{"compound": "Sr2AuGa", "space_group": "R3m", "method": "TPSS", "density of states within about 0.2 eV of the Fermi level [states/eV per atom]": 0.771, "mean Fermi velocity [10⁵ m/s]": 3.574}
{"compound": "C6H8O4", "space_group": "P1", "system": "at 4 GPa", "method": "r2SCAN+D3(BJ)", "lattice constant a [Å]": 4.170, "lattice constant b [Å]": 4.192, "lattice constant c [Å]": 7.721, "density [g/cm³]": 1.810, "mean distance to the nearest neighbour [Å]": 1.092}
{"compound": "La4IrRh3Au2", "space_group": "Cm, #8", "system": "uniaxial strain ε = +1.5% along [100]", "method": "vdW-DF-cx", "calculated band gap [eV]": 0.00}
{"compound": "Co2In3", "space_group": "P-3m1, #164", "method": "r2SCAN meta-GGA", "remark": "doubtful", "lowest optical phonon at the zone centre (negative if imaginary) [cm⁻¹]": 93.31}
{"compound": "Hf2VC2N", "space_group": "Imm2", "system": "on the lattice of Hf2NbC2N", "method": "AM05", "density of states within about 0.2 eV of the Fermi level [states/eV per atom]": 0.444}
{"compound": "Cu5Hg2Al", "space_group": "I4/mmm, #139", "method": "DFT-LDA", "density of states within about 0.2 eV of the Fermi level [states/eV per atom]": 0.248}
{"compound": "In4Al3N7", "space_group": "R3m, #160", "method": "HSE06 hybrid DFT", "energy of formation [eV/atom]": -0.26}
{"compound": "YNiGe", "space_group": "P63/mmc, #194", "method": "PET-OMat-S (machine-learned potential)", "volume [Å³/atom]": 18.3}
{"compound": "RhMn3Ag2", "space_group": "Pm, #6", "method": "DFT (PBEsol)", "density of states within about 0.2 eV of the Fermi level [states/eV per atom]": 0.690, "spin polarisation near the Fermi level [%]": -12.83, "largest spin moment on one atom [μB]": 3.724}
{"compound": "Mn2FeCoNi2", "space_group": "P3m1, #156", "method": "SevenNet-l3i5 (machine-learned potential)", "volume [Å³/atom]": 11.6}
{"compound": "Co6Rh", "space_group": "C2/m, #12", "method": "r2SCAN meta-GGA", "mean distance from the Rh site to its 12 nearest neighbours [Å]": 2.563}
{"compound": "RuNiAl2", "space_group": "P4/mmm, #123", "method": "LAK", "remark": "doubtful: it includes the strain energy of another functional's geometry", "energy of formation [eV/atom]": -0.77}